When an In atom (bonded to 5 O; 2.57 Å from the defect) at an O vacancy holding two H (charge 0; as two H on metals; the missing O was bonded to 4 In; nearest metals In at 2.1 Å, In at 2.1 Å, In at 2.3 Å, In at 2.5 Å and In at 3.5 Å) in a-In-Zn-O (cation ratio In:Zn = 1:1) is calculated with r2SCAN (remark: not checked against measurements; a learned potential made the glass; includes a lasting rearrangement of the glass; with the core hole its sign may differ), the In 1s BE shift (initial state only) vs. mean In BE of the defect-free film is -0.10 eV and the In 1s binding energy shift without final-state effects, relative to the same atom in the absence of the defect is 0.05 eV.

When an In atom (bonded to 6 O; 3.65 Å from the defect) at an O vacancy holding one H (charge -1; as H on metal; the missing O was bonded to 1 In and 2 Ga; nearest metals In at 1.6 Å, Ga at 1.7 Å, Ga at 2.0 Å, Zn at 3.4 Å and In at 3.8 Å) in amorphous In-Ga-Zn-O (In:Ga:Zn = 1:2:1) is calculated with r2SCAN (remark: not checked against measurements; a learned potential made the glass; metals trap two of the electrons, and in HSE06 such forms are almost never as stable as charge +1; without the cell's charged background, about 0.2 eV higher per unit of positive charge; with the core hole its sign may differ), the In 1s BE shift (initial state only) vs. mean In BE of the defect-free film is -0.03 eV and the In 1s binding energy shift without final-state effects, relative to the same atom in the absence of the defect is -0.10 eV.

We ran r2SCAN on an In atom (bonded to 6 O; 3.02 Å from the defect) at interstitial H (charge -1; as a hydroxyl; nearest metals Ga at 2.4 Å, Zn at 2.4 Å, Zn at 2.6 Å, Zn at 2.7 Å and Zn at 2.9 Å) in amorphous In-Ga-Zn-O (In:Ga:Zn = 2:1:2) (remark: not checked against measurements; a learned potential made the glass; metals trap two of the electrons, and in HSE06 such forms are almost never as stable as charge +1; includes a lasting rearrangement of the glass; without the cell's charged background, about 0.2 eV higher per unit of positive charge; with the core hole its sign may differ) and found that its In 1s BE shift (initial state only) vs. mean In BE of the defect-free film is 0.17 eV and its In 1s binding energy shift without final-state effects, relative to the same atom in the absence of the defect is 0.23 eV.

We ran r2SCAN on an In atom (with a share of the trapped electrons; neighbours O at 2.13, 2.25, 2.29 and 2.64 Å; nearest metal In at 2.85 Å; 1.93 Å from the defect) at an O vacancy holding one H (charge -1; as H on metal; the missing O was bonded to 2 In and 1 Ga; nearest metals In at 1.9 Å, Ga at 1.9 Å, In at 2.1 Å, Zn at 3.9 Å and Zn at 3.9 Å) in reduced-density amorphous InGaZnO₄ (ρ = 5.53 g cm⁻³) (remark: not checked against measurements; a learned potential made the glass; metals trap two of the electrons, and in HSE06 such forms are almost never as stable as charge +1; without the cell's charged background, about 0.2 eV higher per unit of positive charge; with the core hole its sign may differ) and found that its In 1s BE shift (initial state only) vs. mean In BE of the defect-free film is 0.43 eV and its In 1s binding energy shift without final-state effects, relative to the same atom in the absence of the defect is 0.09 eV.

When an In atom (bonded to 6 O; 3.60 Å from the defect) at interstitial H (charge -1; as H on metal; nearest metals Zn at 1.7 Å, In at 2.0 Å, Zn at 2.7 Å, In at 2.8 Å and In at 3.2 Å) in amorphous In-Zn oxide (In:Zn = 2:1) is calculated with r2SCAN (remark: not checked against measurements; a learned potential made the glass; usually not the lowest form at this charge; without the cell's charged background, about 0.2 eV higher per unit of positive charge; with the core hole its sign may differ), the In 1s BE shift (initial state only) vs. mean In BE of the defect-free film is -0.15 eV and the In 1s binding energy shift without final-state effects, relative to the same atom in the absence of the defect is 0.02 eV.

When an In atom (bonded to 6 O; 3.02 Å from the defect) at interstitial H (charge -1; as H on metal; nearest metals Ga at 1.6 Å, Zn at 1.7 Å, Ga at 2.5 Å, Ga at 3.0 Å and In at 3.0 Å) in amorphous In-Ga-Zn-O (In:Ga:Zn = 2:3:1) is calculated with r2SCAN (remark: not checked against measurements; a learned potential made the glass; usually not the lowest form at this charge; includes a lasting rearrangement of the glass; without the cell's charged background, about 0.2 eV higher per unit of positive charge; with the core hole its sign may differ), the In 1s BE shift (initial state only) vs. mean In BE of the defect-free film is -0.10 eV and the In 1s binding energy shift without final-state effects, relative to the same atom in the absence of the defect is -0.06 eV.

We ran r2SCAN on an In atom (with a share of the trapped electrons; neighbours O at 2.07, 2.09 and 2.20 Å; nearest metal In at 2.71 Å; 3.1 Å from the defect) at an O vacancy holding one H (charge -1; as H on metal; the missing O was bonded to 3 In and 1 Ga; nearest metals In at 2.0 Å, Ga at 2.1 Å, In at 2.5 Å, In at 3.3 Å and In at 3.6 Å) in a-In-Ga-O (cation ratio In:Ga = 3:1) (remark: not checked against measurements; a learned potential made the glass; it may ionize in a larger cell; metals trap two of the electrons, and in HSE06 such forms are almost never as stable as charge +1; includes a lasting rearrangement of the glass; without the cell's charged background, about 0.2 eV higher per unit of positive charge; with the core hole its sign may differ) and found that its In 1s BE shift (initial state only) vs. mean In BE of the defect-free film is 0.03 eV and its In 1s binding energy shift without final-state effects, relative to the same atom in the absence of the defect is 0.42 eV.

We ran r2SCAN on an In atom (bonded to 6 O; to 5 O without the defect; 2.90 Å from the defect) at interstitial H (charge -1; as a hydroxyl; nearest metals Zn at 2.4 Å, Zn at 2.5 Å, In at 2.8 Å, In at 2.9 Å and In at 2.9 Å) in amorphous In-Ga-Zn-O (In:Ga:Zn = 2:2:1) (remark: not checked against measurements; a learned potential made the glass; metals trap two of the electrons, and in HSE06 such forms are almost never as stable as charge +1; includes a lasting rearrangement of the glass; without the cell's charged background, about 0.2 eV higher per unit of positive charge; with the core hole its sign may differ) and found that its In 1s BE shift (initial state only) vs. mean In BE of the defect-free film is 0.44 eV and its In 1s binding energy shift without final-state effects, relative to the same atom in the absence of the defect is -0.10 eV.

When an In atom (bonded to 6 O; 4.00 Å from the defect) at an O vacancy (charge 0; the missing O was bonded to 3 Ga; nearest metals Ga at 1.5 Å, Ga at 1.6 Å, Ga at 2.2 Å, Ga at 3.5 Å and Ga at 3.9 Å) in amorphous In-Ga oxide (In:Ga = 1:5) is calculated with r2SCAN (remark: not checked against measurements; a learned potential made the glass; with the core hole its sign may differ), the In 1s BE shift (initial state only) vs. mean In BE of the defect-free film is 0.19 eV and the In 1s binding energy shift without final-state effects, relative to the same atom in the absence of the defect is 0.01 eV.

We ran r2SCAN on an In atom (neighbours O at 2.06, 2.08, 2.10, 2.16 and 2.18 Å; nearest metal Zn at 2.90 Å; 2.93 Å from the defect) at an O vacancy (charge +2; the missing O was bonded to 3 In; nearest metals In at 2.1 Å, In at 2.3 Å, In at 2.9 Å, Zn at 2.9 Å and Zn at 3.1 Å) in a-In-Zn-O (cation ratio In:Zn = 1:5) (remark: not checked against measurements; a learned potential made the glass; includes a lasting rearrangement of the glass; without the cell's charged background, about 0.2 eV higher per unit of positive charge; with the core hole its sign may differ) and found that its In 1s BE shift (initial state only) vs. mean In BE of the defect-free film is -0.50 eV and its In 1s binding energy shift without final-state effects, relative to the same atom in the absence of the defect is -0.62 eV.

When an In atom (bonded to 6 O; 3.30 Å from the defect) at interstitial H (charge +1; as a hydroxyl; nearest metals In at 2.5 Å, Zn at 2.6 Å, In at 2.8 Å, In at 2.8 Å and Zn at 2.8 Å) in amorphous In-Ga-Zn oxide (In:Ga:Zn = 3:1:1) is calculated with r2SCAN (remark: not checked against measurements; a learned potential made the glass; includes a lasting rearrangement of the glass; without the cell's charged background, about 0.2 eV higher per unit of positive charge; with the core hole its sign may differ), the In 1s BE shift (initial state only) vs. mean In BE of the defect-free film is -0.11 eV and the In 1s binding energy shift without final-state effects, relative to the same atom in the absence of the defect is 0.17 eV.

When an In atom (bonded to 5 O; 2.42 Å from the defect) at interstitial H (charge -1; as a hydroxyl; nearest metals In at 2.2 Å, In at 2.4 Å, In at 2.5 Å, In at 3.0 Å and In at 3.4 Å) in In₂O₃ (amorphous) is calculated with r2SCAN (remark: not checked against measurements; a learned potential made the glass; it may ionize in a larger cell; metals trap two of the electrons, and in HSE06 such forms are almost never as stable as charge +1; without the cell's charged background, about 0.2 eV higher per unit of positive charge; with the core hole its sign may differ), the In 1s BE shift (initial state only) vs. mean In BE of the defect-free film is 0.75 eV and the In 1s binding energy shift without final-state effects, relative to the same atom in the absence of the defect is 0.36 eV.